Simulation summary

Crystal  Method  Result
Fm-3m NaCl(100)/P-43m Cu<sub>3</sub>TaSe<sub>4</sub>(100)  r2SCAN+rVV10  closest atomic contact across the interface 2.44 Å
Fm-3m Ag(100) on P42/mnm ZnSb2O6(100)  r2SCAN+rVV10  closest atomic contact across the interface 2.22 Å; interface dipole potential -2.21 eV
Pm-3m Pd<sub>3</sub>Sn(111)/R-3m Sb<sub>2</sub>Te<sub>3</sub>(0001)  r2SCAN+rVV10  closest atomic contact across the interface 2.64 Å; interface dipole potential 0.338 eV
I4/mmm TiAl3(112) on P63/mmc AuSn(0001)  r2SCAN+rVV10  closest atomic contact across the interface 2.42 Å
Fd-3m LaRh2(110) on Cmc21 ZrGeTe4(010)  r2SCAN+rVV10  closest atomic contact across the interface 2.50 Å; interface dipole potential -0.502 eV
Pm-3m ScAl<sub>3</sub>(110)/P31c Ge<sub>3</sub>N<sub>4</sub>(10-10)  r2SCAN+rVV10  closest atomic contact across the interface 1.89 Å; interface dipole potential -0.252 eV
Fm-3m TiN(100)/Cmcm BaZnOS(010)  r2SCAN+rVV10  closest atomic contact across the interface 2.66 Å; interface dipole potential -0.304 eV
Cmcm ZrGe2(021) on R-3m Sb2Te3(0001)  r2SCAN+rVV10  closest atomic contact across the interface 2.86 Å; interface dipole potential 0.286 eV